DFT results

crystal; symmetry; case; method; remark; mean atomic volume [Å³ per atom]
tetragonal ZnSr3; No. 123; (001) biaxial strain, ε = +1%; DFT-PBEsol; -; 40
In6S2Te7; C2/m; -; DFT (LDA); doubtful: it relaxed to a cell whose proportions differ from the given one's by over 8%; 28
NbMnRhAl; F-43m; -; DFT (r2SCAN); -; 14
tetragonal Ni2RuCdC; No. 123; +4.5% uniaxial deformation along [100]; r2SCAN+rVV10; -; 12
rhombohedral NiFeLa2O6; No. 148; -; DFT-PBEsol; -; 11
Hg2SeS; P-4m2; -; rSCAN; -; 28
cubic BiKN2; No. 227; -; WC; -; 27
orthorhombic Pb2CaTe2Se; No. 71; -; DFT-PBEsol; -; 31